Computed values

Within r²SCAN, ordered WS0.5Se1.5 in P3m1, #156 (-1.5% [1-100] uniaxial strain) is found to have a harmonic mean of the directional hole effective masses of 0.765 m0.
Within PBEsol, ordered CdSe0.25Te0.75 in I-42m, #121 (cell parameters taken from Hg4SeTe3) is found to have a harmonic mean of the directional hole effective masses of 0.128 m0.
Within PBEsol, ordered Mg0.25Cd0.5Zn0.25O in P3m1, #156 is found to have a harmonic mean of the directional hole effective masses of 0.275 m0.
Within GLLB-SC, Al2 O6 Sc1 Y1 in P-3m1, #164 (-1% equibiaxial strain in (0001)) is found to have a harmonic mean of the directional hole effective masses of 1.297 m0.
Within PBE, Pt1 S4 Sn1 in Imma, #74 (shear strain of +1.5% between the [100] and [010] directions) is found to have a harmonic mean of the directional hole effective masses of 0.679 m0.
ordered SnS0.25Se0.75 in Pm, #6 (under 2 GPa pressure) was studied in LDA (remark: doubtful), where its harmonic mean of the directional hole effective masses equals 0.193 m0.
S1 Se1 Zr1 in C2/m, #12 (cell parameters taken from SnSSe) was studied in rev-vdW-DF2, where its harmonic mean of the directional hole effective masses equals 0.421 m0.
GaAlN2 in Pmn21 (-3% biaxial strain in the (100) plane) was studied in PBEsol, where its harmonic mean of the directional hole effective masses equals 0.634 m0, its E_strain equals 24.09 meV atom⁻¹ and its average of the two in-plane principal stresses (tension taken as positive) equals -11.64 GPa.
Within r²SCAN, Cd1 F1 H3 Hg1 in Amm2, #38 is found to have a harmonic mean of the directional hole effective masses of 0.496 m0.
ordered SnS0.5Se0.5 in Amm2, #38 (cell parameters taken from Pb2SSe) was studied in r2SCAN+rVV10 (remark: doubtful), where its harmonic mean of the directional hole effective masses equals 0.241 m0.
Al1 N3 Sc2 in Immm, #71 (cell parameters taken from Sc2GaN3) was studied in LAK, where its harmonic mean of the directional hole effective masses equals 0.429 m0.
Within r2SCAN+rVV10, K1 La1 O6 Zr2 in I-42m, #121 (+1.2% equibiaxial strain in (001)) is found to have a harmonic mean of the directional hole effective masses of 1.366 m0.
Li3VO4 in Pmn21 (at 6 GPa) was studied in PBEsol (remark: doubtful), where its harmonic mean of the directional hole effective masses equals 3.091 m0.
Within PBE, Be3 Cd3 S1 Se5 in P3m1, #156 (-4.5% equibiaxial strain in (0001)) is found to have a harmonic mean of the directional hole effective masses of 0.306 m0, an E_strain of 30.69 meV atom⁻¹ and an average of the two in-plane principal stresses (tension taken as positive) of -5.191 GPa.
Within LDA, ordered AlP0.25As0.75 in Amm2, #38 is found to have a harmonic mean of the directional hole effective masses of 0.260 m0, a polycrystalline shear modulus in the Voigt-Reuss-Hill approximation of 44.37 GPa, a VRH Young's modulus of 111.8 GPa, a Poisson's ratio (Voigt–Reuss–Hill average) of 0.260 and a Vickers hardness (empirical model) of 6.700 GPa.
Within LDA, InGaAlP3 in Imm2 is found to have a harmonic mean of the directional hole effective masses of 0.231 m0.
Within PBEsol, S1 Se2 Zn3 in Cmc2_1, #36 is found to have a harmonic mean of the directional hole effective masses of 0.323 m0.
Within PBEsol+D3, Al1 Ga1 Hg1 Se4 in I-4, #82 is found to have a harmonic mean of the directional hole effective masses of 0.290 m0.
Bi1 Ca2 O6 Ta1 in Pmm2, #25 was studied in rVV10 (remark: doubtful), where its harmonic mean of the directional hole effective masses equals 1.223 m0.
Within PBEsol, Cd1 S1 in P6_3mc, #186 ((10-10)-plane biaxial strain: +1.5%, cell clamped out of plane) is found to have a harmonic mean of the directional hole effective masses of 0.286 m0 and an average of the two in-plane principal stresses (tension taken as positive) of 1.927 GPa. In the lab, unstrained Cd1 S1 (phase not stated) shows a hole mass of 0.8 m_e (weighted average).
ordered Hf0.5Ti0.5O2 in P-42_1m, #113 (-0.5% [100] uniaxial strain) was studied in rev-vdW-DF2, where its harmonic mean of the directional hole effective masses equals 2.187 m0, its E_strain equals 0.111 meV atom⁻¹ and its stress along the uniaxial loading direction (positive for tension) equals -0.688 GPa.
Within PBE, Ba1 O6 Pb1 Zr2 in Pm, #6 is found to have a harmonic mean of the directional hole effective masses of 0.684 m0.
Within PBEsol, CsRbHfI6 in F-43m (remark: doubtful) is found to have a harmonic mean of the directional hole effective masses of 0.777 m0.
Within PBE+U, K1 La1 O6 Ti2 in Amm2, #38 (remark: doubtful) is found to have a harmonic mean of the directional hole effective masses of 1.253 m0.
N4 W1 Zn3 in P2_1, #4 was studied in PBEsol, where its harmonic mean of the directional hole effective masses equals 0.957 m0 and its energy per atom referenced to the Pmn21 atomic arrangement equals 163.2 meV atom⁻¹.
Ge2 O6 Sn1 in C2, #5 (+2% equibiaxial strain in (010)) was studied in TPSS (remark: doubtful), where its harmonic mean of the directional hole effective masses equals 5.745 m0.
CaZn3O4 in I-42m (+0.5% uniaxial strain along [100]) was studied in r²SCAN, where its harmonic mean of the directional hole effective masses equals 1.151 m0.
Within rev-vdW-DF2, hexagonal BN (-1.6% [1-100] uniaxial strain) (remark: doubtful) is found to have a harmonic mean of the directional hole effective masses of 1.141 m0.
La4 Lu1 O12 Sc3 in P-1, #2 (+1% [001] uniaxial strain) was studied in r²SCAN (remark: doubtful), where its harmonic mean of the directional hole effective masses equals 1.159 m0.
Within r²SCAN, ordered MgSn0.5Ge0.5O2 in Cm, #8 (remark: doubtful) is found to have a harmonic mean of the directional hole effective masses of 1.230 m0.
Mg4SSe2Te in P3m1 was studied in PBEsol, where its harmonic mean of the directional hole effective masses equals 0.489 m0.
Na1 S4 Sb2 Tl1 in C2/m, #12 was studied in PBE+D3, where its harmonic mean of the directional hole effective masses equals 0.294 m0.